DFT results

CaAu10Cu2 [P-1], neutral Au-on-Cu antisite, 26-atom cell, from the pure elements; r2SCAN+SOC (remark: doubtful: it includes the strain energy of another functional's geometry); formation energy: 0.19 eV
Ti4AuC2As [P-6m2], neutral carbon-site vacancy (V_C), supercell size: 32 atoms, reference: pure elements; DFT-r2SCAN; formation energy: 2.89 eV
MgHgI2 [P6_3/mmc], neutral iodine-site vacancy (V_I), supercell size: 32 atoms, reference: pure elements; DFT-PBEsol; formation energy: 3.19 eV
BaMg2AgIn [I4mm], neutral magnesium-site vacancy (V_Mg), supercell size: 45 atoms, reference: pure elements; DFT (LDA) (remark: doubtful: it includes the strain energy of another functional's geometry); formation energy: 1.46 eV
In2Ga3P3As2 [R3m], neutral gallium-site vacancy (V_Ga) (site 1 of 3), supercell size: 40 atoms, reference: pure elements; r2SCAN+D3(BJ)-ATM (remark: doubtful); formation energy: 3.36 eV
Mo7Ag [P4/mmm], neutral carbon at an interstitial site (C_i), Mo-rich case, periodic cell with 32 atoms; DFT-HSE06 (remark: doubtful: it includes the strain energy of another functional's geometry); formation energy: 0.70 eV
Ga3AsSb2 [Pmm2], neutral antimony-site vacancy (V_Sb) (site 2 of 3), supercell size: 24 atoms, reference: pure elements; PET-OMat-S (machine-learned potential); formation energy: 2.36 eV
La2Pd4As3Te [P-4m2], neutral arsenic-site vacancy (V_As) (5-fold site), supercell size: 30 atoms, reference: pure elements; DFT-r2SCAN; formation energy: 2.26 eV
LaIrRhSnP [P4/nmm], neutral tin-on-rhodium antisite (Sn_Rh), supercell size: 30 atoms, reference: pure elements; DFT-PBEsol; formation energy: 2.53 eV
Sc6ZnAl5 [Cmmm], neutral N interstitial, 36-atom cell, from the pure elements; DFT-HSE06 (remark: doubtful: it includes the strain energy of another functional's geometry); formation energy: -2.80 eV
MgInVCl6 [P312], neutral chlorine-site vacancy (v_Cl), supercell size: 27 atoms, reference: pure elements; DFT-r2SCAN (remark: doubtful: the reference from which the result counts may be unsound); formation energy: 2.03 eV
HfTa2TiO8 [Cm], neutral oxygen-site vacancy (V_O) (site 7 of 8), supercell size: 36 atoms, reference: pure elements; DFT-HSE06 (remark: doubtful: it includes the strain energy of another functional's geometry); formation energy: 6.26 eV
Zr2PdNi3Al2 [P3m1], neutral nickel-on-aluminum antisite (Ni_Al) (next to 6 Ni), supercell size: 32 atoms, reference: pure elements; DFT (LDA) (remark: doubtful: it includes the strain energy of another functional's geometry); formation energy: 1.61 eV
NiAl7 [Fm-3m], neutral aluminum-site vacancy (V_Al) (next to 10 Al and 2 Ni), Al-rich case, periodic cell with 64 atoms; SevenNet-l3i5 (machine-learned potential); formation energy: 0.05 eV
La2OS2 [Ibam], neutral oxygen-site vacancy (V_O), supercell size: 30 atoms, reference: pure elements; DFT-PBEsol (remark: doubtful: the cell isn't fully relaxed); formation energy: 4.85 eV
Ta3NbV2C3 [Cm], neutral tantalum-site vacancy (v_Ta) (site 3 of 3), supercell size: 27 atoms, reference: pure elements; r2SCAN+SOC (remark: doubtful: it includes the strain energy of another functional's geometry); formation energy: 5.02 eV